Calculated properties

CCSD(T)//ωB97X-D3(BJ) run on gas-phase ion-pair formation e⁻ + MoO2Cl(NMe2) → MoOCl(NMe2)⁺ + O⁻ + e⁻ (remark: not checked against measurements; some of this molecule's thresholds have a large triples correction) finished: thermochemical threshold energy at 0 K = 12.57 eV
HSE06 on r2SCAN geometries run on amorphous InGaZnO4 (cooled at 3 K/ps), O atom (bonded to 2 In and 1 Ga; 2.82 Å from the defect) at an O vacancy holding one H (charge -1; as H on metal; the missing O was bonded to 3 Ga; nearest metals Ga at 1.7 Å, Ga at 2.0 Å, Ga at 2.2 Å, Ga at 3.0 Å and Zn at 3.3 Å) (remark: such values missed their lab check; a learned potential made the glass; metals trap two of the electrons, and in HSE06 such forms are almost never as stable as charge +1) finished: quadrupole coupling C_Q of ¹⁷O = -4.57 MHz
r2SCAN on r2SCAN+rVV10 geometries run on clean GaAs(110) surface, O atom (bonded to H and O) of intact adsorbed H2O2, coverage 0.74 per nm² (remark: at best metastable, as a reacted form is lower; less sure, as electrons probably drifted into a level that the hole pulls down) finished: Bader charge of O (with the core hole, counting its charge) = -0.41 e, adsorbate's gain of Bader electrons with the core hole (which overstates the charge transfer) = 0.65
r2SCAN+rVV10 run on layered hexagonal GaN alloyed with Li and Ta (12.5% and 12.5% of the cation sublattice, respectively), flat layers imposed, stress-free, one quasi-random Ga36Li6Ta6N48 cell finished: volume per cation site = 22.57 Å³, c/a ratio = 1.384